Simulation summary

formula  space group  case  theory  remark  E_surf [J/m2]
HgGeSe  P21/m  (102) surface  r²SCAN+rVV10  -  0.38
Ag2CdGeS4(210) surface  No. 33  -  r²SCAN  -  0.28
Y3ZrO  Pm-3m  (100) surface  r²SCAN  -  1.12
Y2Ge2O7(011) surface  No. 14  -  r²SCAN  -  1.17
Zn3SeS2(101) surface  No. 9  -  r²SCAN  -  0.50
corundum-type Mg4Ta2O9(0001) surface  -  -  r²SCAN  -  1.23
Nb2SiC(10-10) surface  No. 194  -  r²SCAN  -  1.98
Li2SrZn2Si2  R-3m  (0001) surface  PBEsol  -  0.47
rubidium tin arsenide Rb2SnAs2  No. 72  (010) surface  r²SCAN+rVV10  -  0.24
magnesium mercury telluride Mg2HgTe3  No. 9  (33-1) surface  r²SCAN  -  0.30
Ta-Ni compound Ta7Ni6  No. 166  (10-14) surface, non-spin-polarized  r²SCAN  -  2.90
Ca4Te3S(10-17) surface  No. 160  -  r²SCAN+rVV10  may be polar  0.54
MnRh4  I4/m  (121) surface  r²SCAN  -  2.06
Ag2CdSiTeSe3(110) surface  No. 8  -  r²SCAN+rVV10  -  0.46
magnesium aluminum chromium sulfide Mg2AlCr3S8  No. 166  (11-23) surface  r²SCAN  may be polar  0.91
Cu2SiTe2Se(110) surface  No. 36  -  r²SCAN  -  0.28